| formula | system | functional | remark | outward kinetic energy left to the TiF once it has escaped (estimated after a recoil of 8.993 eV) [eV] | outward kinetic energy left to the TiF once it has escaped (estimated after a recoil of 11.78 eV) [eV] |
|---|---|---|---|---|---|
| initially bare TiN(100), then modified (added F: 5.6 per nm²) | recoil ejection of TiF from the surface, kick along the outward normal to the group TiF as a whole, which has 5 Ti-N bonds to the surface and whose Ti lies 1.79 Å below the highest atom, 0.71 nm² cell at 0 K | r2SCAN molecular dynamics | not checked against measurements | 0.74 | 3.52 |